Computed values

tetragonal (P42/nmc) ZrO2 with Lu on 6.25% of the cation sites and compensating vacancies on 1.56% of the O sites, clamped to the polar phase's (111) plane at -2% biaxial strain, in its own lowest orientation, one quasi-random Zr30Lu2O63 cell; r2SCAN+rVV10; Z*(Lu), mean: 3.96 e; Z*(Zr), mean: 5.41 e; Z*(O), mean: -2.70 e
tetragonal (P42/nmc) Hf0.5Zr0.5O2 with Lu on 12.5% of the cation sites and compensating vacancies on 3.12% of the O sites, stress-free, one quasi-random Hf14Zr14Lu4O62 cell; r2SCAN+rVV10; Z*(Lu), mean: 3.92 e; Z*(Hf), mean: 5.24 e; Z*(Zr), mean: 5.37 e; Z*(O), mean: -2.65 e
Hf0.5Zr0.5O2:Lu (6.25 cat%) in the monoclinic P21/c phase with compensating V_O on 1.56% of sites, +2% biaxial strain relative to the polar phase's (111) plane, lowest-energy orientation for this phase, one Hf15Zr15Lu2O63 SQS cell; r2SCAN+rVV10; Z*(Lu), mean: 3.80 e; Z*(Hf), mean: 5.17 e; Z*(Zr), mean: 5.25 e; Z*(O), mean: -2.60 e